Within BEEF-vdW on rescaled rev-vdW-DF2 geometries, Mo in place of one Si atom in the top plane of the Ru/Si-terminated CsCl-type RuSi(110) surface (remark: the same calculation in rev-vdW-DF2 missed its lab check on pure metals) is found to have a substitution energy of Mo for Si relative to bulk Mo and bulk Si of 1.84 eV and an energy change on moving the impurity to this site from an equivalent site 4.2 Å below the surface of -0.35 eV.